DFT results

MnNpF₆ (Fm3̄m, #225); r2SCAN+U; electron density of states mass: 34 m_e; effective density of conduction states at 300 K: 5.1e+21 per cm³; distance to the next conduction band of its spin: 0.14 eV; hole density of states mass: 34 m_e; effective density of valence states at 300 K: 5.1e+21 per cm³; distance to the next valence band of its spin: 0.00 eV
Rb5SbO4Br2 (Amm2); r2SCAN+rVV10; electron density of states mass: 0.51 m_e; effective density of conduction states at 300 K: 9.2e+18 per cm³; distance to the next conduction band: 2.18 eV; hole mass: 4.6 m_e; hole density of states mass: 5.3 m_e; effective density of valence states at 300 K: 3e+20 per cm³
NaGa3O2F6 (P-3m1); r2SCAN meta-GGA; electron density of states mass: 0.52 m_e; effective density of conduction states at 300 K: 9.4e+18 per cm³; distance to the next conduction band: 3.76 eV; hole mass: 14 m_e; hole density of states mass: 18 m_e; effective density of valence states at 300 K: 1.9e+21 per cm³
AuInS2 (I-42m); r2SCAN+rVV10; electron density of states mass: 0.71 m_e; effective density of conduction states at 300 K: 1.5e+19 per cm³; distance to the next conduction band: 1.05 eV; hole mass: 1.0 m_e; hole density of states mass: 3.2 m_e; effective density of valence states at 300 K: 1.5e+20 per cm³
C₂₄H₃₆N₂O₄S₂ (P1̄, #2); r2SCAN+rVV10; electron density of states mass: 6.1 m_e; effective density of conduction states at 300 K: 3.7e+20 per cm³; distance to the next conduction band: 0.07 eV; hole mass: 26 m_e; hole density of states mass: 11 m_e; effective density of valence states at 300 K: 9.1e+20 per cm³
Cs₂LiPaSe₄ (P2/m, #10); r2SCAN+rVV10; electron density of states mass: 12 m_e; effective density of conduction states at 300 K: 9.9e+20 per cm³; distance to the next conduction band: 0.01 eV; hole mass: 1.4 m_e; hole density of states mass: 2.5 m_e; effective density of valence states at 300 K: 9.8e+19 per cm³
BaSeO₃ (P2₁/c, #14); r2SCAN meta-GGA; electron density of states mass: 1.4 m_e; effective density of conduction states at 300 K: 4.1e+19 per cm³; distance to the next conduction band: 0.35 eV; hole mass: 5.6 m_e; hole density of states mass: 11 m_e; effective density of valence states at 300 K: 9.4e+20 per cm³
Cs₇Co₄Se₈ (C2/c, #15); r2SCAN+rVV10; electron density of states mass: 14 m_e; effective density of conduction states at 300 K: 1.3e+21 per cm³; distance to the next conduction band of its spin: 0.00 eV; hole mass: 47 m_e; hole density of states mass: 8.5 m_e; effective density of valence states at 300 K: 6.2e+20 per cm³
Chevrel-phase MgMo3Se4 (P-1); r2SCAN meta-GGA; electron density of states mass: 4.0 m_e; effective density of conduction states at 300 K: 2e+20 per cm³; distance to the next conduction band: 0.03 eV; hole mass: 2.0 m_e; hole density of states mass: 3.7 m_e; effective density of valence states at 300 K: 1.8e+20 per cm³
Na₂PtS₃ (C2/m, #12); r2SCAN meta-GGA; electron density of states mass: 1.6 m_e; effective density of conduction states at 300 K: 5.1e+19 per cm³; distance to the next conduction band: 0.16 eV; hole mass: 4.8 m_e; hole density of states mass: 7.1 m_e; effective density of valence states at 300 K: 4.8e+20 per cm³
K3UF7 (I41/a); r2SCAN+U; electron density of states mass: 32 m_e; effective density of conduction states at 300 K: 4.5e+21 per cm³; distance to the next conduction band of its spin: 0.00 eV; distance to the conduction bottom of the other spin: 0.87 eV; hole density of states mass: 47 m_e; effective density of valence states at 300 K: 8.1e+21 per cm³
TeSeI2 (Cm); r2SCAN+rVV10; electron density of states mass: 0.42 m_e; effective density of conduction states at 300 K: 6.7e+18 per cm³; distance to the next conduction band: 0.87 eV; hole mass: 0.58 m_e; hole density of states mass: 1.8 m_e; effective density of valence states at 300 K: 5.9e+19 per cm³
CaF₂ (P4₂/mnm, #136); r2SCAN meta-GGA; electron density of states mass: 0.61 m_e; effective density of conduction states at 300 K: 1.2e+19 per cm³; distance to the next conduction band: 1.77 eV; hole mass: 5.2 m_e; hole density of states mass: 4.9 m_e; effective density of valence states at 300 K: 2.7e+20 per cm³
Mg₆CdZnO₈ (P4/mmm, #123); r2SCAN meta-GGA; electron density of states mass: 0.30 m_e; effective density of conduction states at 300 K: 4.1e+18 per cm³; distance to the next conduction band: 3.09 eV; hole mass: 0.66 m_e; hole density of states mass: 1.7 m_e; effective density of valence states at 300 K: 5.5e+19 per cm³
Cs₂RbPtO₂ (Pnnm, #58); r2SCAN+rVV10; electron density of states mass: 9.9 m_e; effective density of conduction states at 300 K: 7.8e+20 per cm³; distance to the next conduction band of its spin: 0.00 eV; hole mass: 7.4 m_e; hole density of states mass: 9.1 m_e; effective density of valence states at 300 K: 6.9e+20 per cm³
ReF₅ (C2/c, #15); r2SCAN+rVV10; electron density of states mass: 16 m_e; effective density of conduction states at 300 K: 1.6e+21 per cm³; distance to the next conduction band of its spin: 0.57 eV; hole mass: 13 m_e; hole density of states mass: 16 m_e; effective density of valence states at 300 K: 1.5e+21 per cm³
BaCuAs (I41md); r2SCAN+rVV10; electron density of states mass: 0.12 m_e; effective density of conduction states at 300 K: 1e+18 per cm³; distance to the next conduction band: 1.24 eV; hole mass: 0.43 m_e; hole density of states mass: 2.3 m_e; effective density of valence states at 300 K: 8.8e+19 per cm³
NaY(CO₃)₂ (C2/c, #15); r2SCAN meta-GGA; electron density of states mass: 1.2 m_e; effective density of conduction states at 300 K: 3.4e+19 per cm³; distance to the next conduction band: 0.76 eV; hole mass: 2.8 m_e; hole density of states mass: 4.1 m_e; effective density of valence states at 300 K: 2.1e+20 per cm³
Sr₂SnVO₆ (P2₁/c, #14); r2SCAN+U; electron density of states mass: 2.6 m_e; effective density of conduction states at 300 K: 1.1e+20 per cm³; distance to the next conduction band of its spin: 0.00 eV; distance to the conduction bottom of the other spin: 0.77 eV; hole mass: 9.5 m_e; hole density of states mass: 6.7 m_e
C₂H₃InO₅ (I4̄2d, #122); r2SCAN+rVV10; electron density of states mass: 3.4 m_e; effective density of conduction states at 300 K: 1.6e+20 per cm³; distance to the next conduction band: 0.00 eV; hole mass: 3.6 m_e; hole density of states mass: 5.6 m_e; effective density of valence states at 300 K: 3.3e+20 per cm³
Rb3Ag2F9 (P-3m1); r2SCAN meta-GGA; electron density of states mass: 5.4 m_e; effective density of conduction states at 300 K: 3.2e+20 per cm³; distance to the next conduction band of its spin: 0.24 eV; hole mass: 6.6 m_e; hole density of states mass: 8.3 m_e; effective density of valence states at 300 K: 6e+20 per cm³
MgMnF₆ (R3̄, #148); r2SCAN+U; electron density of states mass: 6.8 m_e; effective density of conduction states at 300 K: 4.4e+20 per cm³; distance to the next conduction band of its spin: 0.12 eV; distance to the conduction bottom of the other spin: 0.79 eV; hole mass: 4.9 m_e; hole density of states mass: 6.7 m_e
LiPr(CO₃)₂ (C2/c, #15); r2SCAN meta-GGA; electron density of states mass: 2.9 m_e; effective density of conduction states at 300 K: 1.2e+20 per cm³; distance to the next conduction band: 0.17 eV; hole mass: 4.6 m_e; hole density of states mass: 6.3 m_e; effective density of valence states at 300 K: 4e+20 per cm³
Mn₂CrO₄ (C2/c, #15); r2SCAN+U; electron density of states mass: 2.0 m_e; effective density of conduction states at 300 K: 7.3e+19 per cm³; distance to the next conduction band of its spin: 1.37 eV; hole mass: 3.4 m_e; hole density of states mass: 6.2 m_e; effective density of valence states at 300 K: 3.9e+20 per cm³